Calculations on the (10-10) surface of Hf3As2S3 (space group P-62m) (12.4 Å film) with GGA-PBE yield a mean distance to the nearest neighbour of 2.493 Å, a distance between the film's outermost nuclei of 10.67 Å and a shortest distance between two atoms of 2.300 Å.
Calculations on the (001) surface of CrB-type VB (space group Cmcm) (8.9 Å film) with GGA-PBE yield a mean distance to the nearest neighbour of 1.977 Å, a distance between the film's outermost nuclei of 7.320 Å and a shortest distance between two atoms of 1.742 Å.
With r²SCAN, we obtain for the (11-20) surface of KNO3 (space group R3m) (5.5 Å film) a mean distance to the nearest neighbour of 1.552 Å, a distance between the film's outermost nuclei of 4.302 Å and a shortest distance between two atoms of 1.258 Å.
With GGA-PBE, we obtain for a (1 1 0) slab of Pb$_{3}$SeSnTe$_{3}$ (space group P4/mmm) (film 9.7 angstroms in thickness) a mean distance to the nearest neighbour of 3.109 Å, a distance between the film's outermost nuclei of 6.532 Å and a shortest distance between two atoms of 2.949 Å.